Calculated properties

a vacancy of Mo in free-standing monolayer MoS2 (2H) under 2% biaxial tension | rev-vdW-DF2 (remark: not checked against measurements) | formation energy when neutral (from bcc Mo): 6.87 eV | formation energy when neutral (Mo-rich): 6.87 eV | formation energy when neutral (S-rich): 4.23 eV